Simulation summary

crystal  space group  theory  result
Cu2La2O5  Ima2  HSE06  largest sphere-integrated Cu moment magnitude 0.69 Bohr magnetons
C3H8CoN2O6  P212121  HSE06  largest sphere-integrated Co moment magnitude 2.63 Bohr magnetons
PaCs2O4  I4/mmm  HSE06  largest sphere-integrated O moment magnitude 0.30 Bohr magnetons; largest sphere-integrated Pa moment magnitude 0.12 Bohr magnetons
TaAm2CrO6  C2/m  HSE06  largest sphere-integrated Am moment magnitude 6.19 Bohr magnetons; largest sphere-integrated Cr moment magnitude 2.37 Bohr magnetons
Cr2NiPbO8  P-3m1  HSE06  largest sphere-integrated Ni moment magnitude 1.71 Bohr magnetons
FeRbF4  P4/mmm  HSE06  largest sphere-integrated Fe moment magnitude 4.07 Bohr magnetons; largest sphere-integrated F moment magnitude 0.11 Bohr magnetons
WCs2Cl2F4  C2/m  HSE06  largest sphere-integrated W moment magnitude 0.88 Bohr magnetons
FeCu5O8  F-43m  HSE06  largest sphere-integrated Fe moment magnitude 3.80 Bohr magnetons; largest sphere-integrated Cu moment magnitude 1.00 Bohr magnetons; largest sphere-integrated O moment magnitude 0.56 Bohr magnetons
CsCrC2O6  R-3  HSE06  largest sphere-integrated Cr moment magnitude 2.48 Bohr magnetons
NaSeBr4  P-1  HSE06  largest sphere-integrated Se moment magnitude 0.31 Bohr magnetons
VAlIn2O6  R3  HSE06  largest sphere-integrated V moment magnitude 1.55 Bohr magnetons
FeAg3F7  Cm  HSE06  largest sphere-integrated Fe moment magnitude 4.08 Bohr magnetons; largest sphere-integrated Ag moment magnitude 0.30 Bohr magnetons; largest sphere-integrated F moment magnitude 0.21 Bohr magnetons
RhZnSr2O5  Cmc21  HSE06  largest sphere-integrated Rh moment magnitude 0.55 Bohr magnetons; largest sphere-integrated O moment magnitude 0.14 Bohr magnetons
Fe2Y2Ba4O11  Pmc21  HSE06  largest sphere-integrated Fe moment magnitude 3.23 Bohr magnetons; largest sphere-integrated O moment magnitude 0.18 Bohr magnetons
MnAgTl2Cl6  I4/m  HSE06  largest sphere-integrated Mn moment magnitude 4.14 Bohr magnetons; largest sphere-integrated Ag moment magnitude 0.19 Bohr magnetons
FeKRb2F6  Fm-3m  HSE06  largest sphere-integrated Fe moment magnitude 4.12 Bohr magnetons
Tl4VCl7  C2/m  HSE06  largest sphere-integrated V moment magnitude 1.75 Bohr magnetons
ZrNbTe4  P2/m  HSE06  largest sphere-integrated Nb moment magnitude 0.70 Bohr magnetons
MnNaK2O4  Fddd  HSE06  largest sphere-integrated Mn moment magnitude 1.56 Bohr magnetons
SnMoP2O8  C2/m  HSE06  largest sphere-integrated Mo moment magnitude 1.08 Bohr magnetons
C30H26CuN4O4  P-1  HSE06  largest sphere-integrated Cu moment magnitude 0.73 Bohr magnetons
tokyoite (Ba2MnV2O9H)  -  HSE06  largest sphere-integrated Mn moment magnitude 3.35 Bohr magnetons
AuCuKBr6  P1  HSE06  largest sphere-integrated Cu moment magnitude 0.55 Bohr magnetons
Cr2AlGaO6  R3  HSE06  largest sphere-integrated Cr moment magnitude 2.48 Bohr magnetons